DFT results

Compound & Symmetry & Theory & Result & experiment \\
\hline
4H-carborundum & - & PBEsol & energy relative to the P3m1 structure -0.49 meV/atom & - \\
AlVO4 (aluminum orthovanadate) & Cmmm & MACE-MPA-0+D3(BJ) (machine-learned potential) & bulk modulus 207 GPa & - \\
InAuPdSn & P3m1 & MACE-MPA-0 (machine-learned potential) & elastic constant C44 31.47 GPa; Poisson's ratio (Hill average) 0.388; longitudinal speed of sound in a polycrystal 3.190 km/s; transverse speed of sound in a polycrystal 1.364 km/s; elastic Debye temperature 163.8 K & - \\
RbAu (rubidium auride) & Pm-3m & PBE & density 6.336 g/cm³; mean distance to the nearest neighbour 3.636 Å; lattice constant a 4.199 Å; mean distance from the Rb site to its 8 nearest neighbours 3.636 Å & density = 6.78 g/cm³ (CsCl type), a = 4.105 Å (CsCl type) \\